At the r2SCAN level, the N_Ga defect in hexagonal GaN (net spin 0 μB at charge +2 and 1 μB at charge +1, in a metastable form at charge +1) shows a mass-weighted displacement ΔQ between the charge states (+2/+1) of 3.73 amu^½ Å and a largest displacement of an atom between the charge states (+2/+1) of 0.33 Å.
At the r2SCAN level, the Va_O defect in tetragonal HfSiO4 (I41/amd) (net spin 0 μB at charge +2 and 1 μB at charge +1) (remark: one charge is never the lowest (negative U)) shows a mass-weighted displacement ΔQ between the charge states (+2/+1) of 6.89 amu^½ Å and a largest displacement of an atom between the charge states (+2/+1) of 0.84 Å.
According to HSE06, an O vacancy near the interface of amorphous Al2O3 on amorphous SiO2 (1.7 Å into the amorphous SiO2 from interface 1, at a site bonded to 2 Si) (remark: one site in one model; not converged with the cell's size; this method missed its lab check; includes rebonding) has a mass-weighted displacement ΔQ between the charge states (+2/0) of 16.6 amu^½ Å.
At the HSE06 level, Cd on Si's site in β-Si3N4 (P63/m) (net spin 2 μB at charge 0 and 1 μB at charge -1) (remark: the spin is unsure) shows a mass-weighted displacement ΔQ between the charge states (0/-1) of 1.38 amu^½ Å and a largest displacement of an atom between the charge states (0/-1) of 0.11 Å.
At the DD-r2SCAN level, Nb on Hf's site next to a vacancy of O in monoclinic HfO2 (P21/c) (on the O site with 4 Hf neighbours at a mean 2.20 Å, net spin 1 μB at charge -2 and 2 μB at charge -3, in a metastable form at charge -3) shows a mass-weighted displacement ΔQ between the charge states (-2/-3) of 2.61 amu^½ Å and a largest displacement of an atom between the charge states (-2/-3) of 0.19 Å.
At the DD-r2SCAN level, the C_i defect in α-Al2O3 (net spin 0 μB at charge +4 and 1 μB at charge +3, in a metastable form at charge +3) (remark: the same atoms are lower as another defect; an unsure charge correction) shows a mass-weighted displacement ΔQ between the charge states (+4/+3) of 2.78 amu^½ Å and a largest displacement of an atom between the charge states (+4/+3) of 0.28 Å.
At the DD-r2SCAN level, the O_i–H_i center in quartz (SiO2) (P3221) (net spin 1 μB at charge 0 and 0 μB at charge -1, in a metastable form at charge -1) shows a mass-weighted displacement ΔQ between the charge states (0/-1) of 4.57 amu^½ Å and a largest displacement of an atom between the charge states (0/-1) of 0.52 Å.
According to HSE06, interstitial-type O defect near the boundary of non-crystalline Al2O3 on non-crystalline InGa3Zn2O8 (0.9 Å into the amorphous InGa3Zn2O8 from interface 2, bonded to 1 Al + 1 In + 1 O at charge +2, bonded to 1 Ga + 1 In + 1 Zn at charge -2) (remark: one site in one model; includes a wider rearrangement of the stack; the defect moves or rebonds away from this site; not converged with the cell's size; its depth differs with its charge; this method missed its lab check; includes rebonding) has a mass-weighted displacement ΔQ between the charge states (0/-2) of 27.2 amu^½ Å.
According to r2SCAN, the Rh_Zr defect in monoclinic ZrO2 (P21/c) (net spin 1 μB at charge 0 and 0 μB at charge -1) has a mass-weighted displacement ΔQ between the charge states (0/-1) of 1.28 amu^½ Å and a largest displacement of an atom between the charge states (0/-1) of 0.09 Å.
According to HSE06, interstitial H near the interface of amorphous ZrO2 on amorphous SiO2 (1.3 Å into the amorphous SiO2 from interface 1, bonded to 1 O at charge +1, bonded to 1 Si at charge -1) (remark: one site in one model; its depth differs with its charge; this method missed its lab check; includes rebonding) has a mass-weighted displacement ΔQ between the charge states (+1/-1) of 12.1 amu^½ Å.
At the HSE06 level, interstitial-type H defect near the boundary of non-crystalline Al2O3 on non-crystalline In3GaZn2O8 (0.5 Å into the amorphous Al2O3 from interface 2, bonded to 1 O at charge +1, bonded to 1 In + 1 Zn at charge -1) (remark: one site in one model; one charge is only metastable; its depth differs with its charge; this method missed its lab check; includes rebonding) shows a mass-weighted displacement ΔQ between the charge states (+1/-1) of 10.6 amu^½ Å.
At the HISS level, the S_O defect in bixbyite In2O3 (net spin 0 μB at charge +6 and 1 μB at charge +5) (remark: it has rearranged away from the named sites; the same atoms are lower as another defect; one charge is never the lowest (negative U); an unsure charge correction) shows a mass-weighted displacement ΔQ between the charge states (+6/+5) of 7.29 amu^½ Å and a largest displacement of an atom between the charge states (+6/+5) of 1.03 Å.
According to HSE06, the Cl_i–Sb_Si center in c-Si (net spin 0 μB at charge +2 and 1 μB at charge +1) (remark: one charge is never the lowest (negative U); the pair isn't bound at some charges) has a mass-weighted displacement ΔQ between the charge states (+2/+1) of 2.26 amu^½ Å and a largest displacement of an atom between the charge states (+2/+1) of 0.34 Å.
According to HISS, the Va_Si defect in zinc blende Si0.5Ge0.5 (an ordered alloy, net spin 2 μB at charge -2 and 1 μB at charge -3) (remark: the spin is unsure; one charge would lose its carrier to a band) has a mass-weighted displacement ΔQ between the charge states (-2/-3) of 3.54 amu^½ Å and a largest displacement of an atom between the charge states (-2/-3) of 0.22 Å.
According to HSE06, O vacancy in the vicinity of the a-InGaZnO4/a-HfO2 interface (0.7 Å into the amorphous InGaZnO4 from interface 1, at a site bonded to 1 Hf + 1 In + 1 Zn) (remark: one site in one model; the glass itself may hold the carrier; a nearby site is lower; a lower state of another sort isn't counted; a lower structure may be missing; this method missed its lab check; includes rebonding) has a mass-weighted displacement ΔQ between the charge states (+2/0) of 27.3 amu^½ Å.
According to DD-r2SCAN, the Nb_Ge defect in diamond-cubic Ge (net spin 1 μB at charge 0 and 2 μB at charge -1) has a mass-weighted displacement ΔQ between the charge states (0/-1) of 1.00 amu^½ Å and a largest displacement of an atom between the charge states (0/-1) of 0.03 Å.